Within rev-vdW-DF2, the dissociation of adsorbed BH into adsorbed B and H on Pt(111) is found to have a B-H distance in the transition state (breaking bond) of 1.69 Å, a magnitude of the transition state's imaginary frequency (rigid slab) of 467 cm-1, a net Bader charge on the adsorbate in the transition state of 0.74 e and a zero-point correction to the forward barrier of -0.06 eV.